Compound; Space group; Theory; Density of electronic states at εF [per eV per atom]
Pt2 Ti1 V5; P-4m2, tetragonal; r2SCAN; 0.87